Calculated properties

hexagonal gallium(III) nitride, Ga_{N}, charge +1, spin 3/2, about C3v symmetry, nucleus: Ga with 3 N at 1.92 Å and 1 Ga at 2.34 Å, 2.34 Å from the atom with the most spin; PBEsol on HSE06 geometries (remark: the isotropic part lacks core polarization); isotropic hyperfine parameter a(⁶⁹Ga) 63.0 MHz; dipolar hyperfine coupling T(⁶⁹Ga) (A∥ = A_iso + 2T) 22.4 MHz